Simulation summary

According to r²SCAN+rVV10, a substitutional Na impurity at the Pb site (NaPb) in rocksalt PbSe (Fm-3m) has a shortest Na–Se separation, defect charge -1 of 3.04 Å and a Δr(Na) from the lattice site, q = -1 of 0.01 Å.